Ba3Cu2O4F2 (I4/mmm) by r²SCAN+U → maximum integrated spin magnetization within an atomic sphere 0.55 μB
La₆AsP₅ (No. 12) by r²SCAN+rVV10 → elastic stiffness C46 17.8 GPa
K₂Cu₂NiF₆ (No. 12) by r²SCAN+U → volume per atom 15 Å^3/atom
Rb₂ZnGe₂O₆ (No. 20) by r2SCAN → Zn quadrupolar coupling constant C_Q (absolute value) 7.76 MHz, maximum zinc nuclear quadrupole resonance (NQR) frequency 2.27 MHz, V_zz(Ge) -7.95 ×10²¹ V/m², Ge quadrupolar asymmetry parameter η_Q 0.49, Ge quadrupolar coupling constant C_Q (absolute value) 37.7 MHz, maximum germanium nuclear quadrupole resonance (NQR) frequency 6.15 MHz
Sr₂Zn₄SnSi₃ (No. 115) by r2SCAN → average Bader volume of Sr 18.7 Å^3, average Bader volume of Zn 17.0 Å^3, average Bader volume of Sn 25.9 Å^3, average Bader volume of Si 24.0 Å^3
Y6CTe5 (C2/m) by r²SCAN+rVV10 → calculated band gap 0.0 eV
SrAu3Zn (I4mm) by r2SCAN → density of states at the Fermi level 0.38 per eV per atom
CsCdPdF₆ (No. 74) by r2SCAN → electron effective mass along the c axis 1.3 mₑ, effective electron mass in the a direction 2.9 mₑ
Tl₂GeF₆ (No. 164) by r2SCAN → Bader partial charge averaged over Tl sites 0.92 e, Bader partial charge averaged over Ge sites 2.78 e, Bader partial charge averaged over F sites -0.77 e
MnInTiS₃ (No. 63) by HSE06 → calculated band gap 0.6 eV
Cu₄AuSb (No. 216) by r2SCAN → elastic stiffness C11 173 GPa, elastic stiffness C12 110 GPa, elastic stiffness C44 47.1 GPa
CaAgIn (No. 62) by r2SCAN → plasma energy 3.59 eV, r.m.s. Fermi speed 5.77 ×10⁵ m/s, product of resistivity and mean free path 23.2 ×10⁻¹⁶ Ω m², ω_p,min 3.08 eV, ω_p,max 3.90 eV, ρ × λ (best axis) 19.2 ×10⁻¹⁶ Ω m²